Compound, Symmetry, System, Theory, Remark, m_e* [m₀], experiment
K2TiBr4I2, C2/m, at 1.5 GPa, DFT (PBEsol), doubtful, 1.28, -
Ba2YNbO6, Fm-3m, "+2.4% biaxial strain in the (001) plane, other dimensions held", DFT (PBEsol), doubtful, 0.69, -
MgSb4O8, P-1, on the lattice of MgBi4O8, DFT (PBEsol), -, 0.87, -
Si3C4, C2/m, +1.5% shear strain between [100] and [010], r2SCAN meta-GGA, -, 0.39, -
C10H12N2Se4, P-1, -, r²SCAN+D3(BJ), -, 1.82, -
SnO2, P6222, -, DFT (PBEsol), -, 0.36, SnO2 (P42/mnm): electron mass = 0.3 m_e (density-of-states)
ordered Mg0.375Hg0.625S, R3m, -, r2SCAN meta-GGA, -, 0.10, -
Li2CdTe2, P2_1/m, -, DFT-LDA, -, 0.30, -
C10H8Br2F2N2Pd, P-1, -, r²SCAN+rVV10, -, 2.30, -
CaSnTeO6, P312, +2% uniaxial strain along [1-100], r2SCAN meta-GGA, -, 0.42, -
MgSnO3, P4mm, -, DFT-LDA, -, 0.20, -
Cu2NbVO6, R3, -4.5% uniaxial strain along [0001], rev-vdW-DF2, -, 2.27, -
NaMnBi, P4/nmm, -, r2SCAN meta-GGA, doubtful, 0.76, -
Y4Bi2Se9, P-1, -, rev-vdW-DF2, doubtful, 0.62, -
MgGeIn2Sb2O8, Cm, -, GAM, doubtful, 1.16, -
C4H6O2S2, P-1, -, DFT (PBEsol), doubtful, 3.55, -
AsGaCl6, R-3, -, DFT (PBEsol), -, 1.10, -
C9H10P2, P2_1, -, DFT-LDA, doubtful, 4.95, -
C7H3IN4, P2_1, at 3 GPa, HISS, -, 2.88, -
Ag2SbGaSe4, Aem2, -, r2SCAN meta-GGA, doubtful, 0.60, -
K3AsP2, C2/c, "+1.6% uniaxial strain along [100], other dimensions held", optPBE-vdW, -, 2.13, -
tetragonal ZrO2, -, +1.5% shear strain between [001] and [110], r2SCAN meta-GGA, -, 0.83, -
CaN6, Fddd, -, r2SCAN meta-GGA, -, 0.84, -
Sr2Li2STeF2, P4mm, -, rev-vdW-DF2, -, 0.44, -